Simulation summary

Crystal  Space group  experimental value  Theory  Formation enthalpy [eV atom⁻¹]
hexagonal InNi₃N  #194  -  r2SCAN  0.1
tetragonal Ta₄In₄LaBa₇O₂₄  #111  -  r2SCAN  -2.9
orthorhombic scandium(III) sulfide (Sc₂S₃)  #62  Sc2S3 (Fddd): formation enthalpy = -1171.5 kJ/mol, or -2.4284 eV/atom (298 K)  r2SCAN  -2.1
PbMn4O9  C2/m  -  r2SCAN+U+rVV10  -1.8
tetragonal Al₃GaRu₂Co₂  #129  -  r2SCAN  -0.5
tetragonal PdLiH₂  #141  -  r2SCAN  -0.4
rhombohedral ScAuMgO₃  #160  -  HSEsol  -2.5
orthorhombic PbBaS₂  #38  -  r2SCAN+rVV10  -1.5
orthorhombic RaBa₃P₈F₄₈  #38  -  HSE06+D3  -3.1
La6Ce3N10  R-3m  -  r2SCAN  -1.5
triclinic NiCr₃Ru₄B₈O₂₄  #2  -  r2SCAN  -2.1
YPt4Cu6Au2  Immm  -  r2SCAN  -0.4